First-principles data

r²SCAN predicts that SnCuHf₄C₂ in P-6m2 has an absorptive part ε2 of the interband dielectric function averaged from 800 to 2500 nm of 36.